{"compound": "ordered Ga0.8Al0.2P0.8As0.2", "space_group": "No. 119", "method": "mBEEF", "computed minimum direct energy gap [eV]": 1.962}
{"compound": "RbAuSe(1 0 0) surface", "space_group": "No. 63", "system": "6.8 Å thick film", "method": "HISS", "computed minimum direct energy gap [eV]": 2.947}
{"compound": "Ag2SnSe2Te", "space_group": "No. 36", "method": "HSE06", "computed minimum direct energy gap [eV]": 0.813}
{"compound": "AgTlI2", "space_group": "No. 140", "method": "sX-LDA", "computed minimum direct energy gap [eV]": 1.933}
{"compound": "Ba2TeH2(1 0 1) surface", "space_group": "No. 139", "system": "12.4 Å thick film", "method": "HISS+SOC", "computed minimum direct energy gap [eV]": 2.329}
{"compound": "Li6UO6 (hexalithium uranate)", "space_group": "No. 166", "system": "(10-11)-oriented surface, 15.5 Å thick film", "method": "HISS+SOC", "computed minimum direct energy gap [eV]": 4.764}
{"compound": "rock-salt sodium hydride(0 0 1) surface", "system": "11.9 Å thick film", "method": "HSE06@PBE", "computed minimum direct energy gap [eV]": 4.875}
{"compound": "Ba2SnTe3", "space_group": "P-3m1", "system": "(11-20) surface, 7.1 Å film", "method": "HSE06", "computed minimum direct energy gap [eV]": 1.018}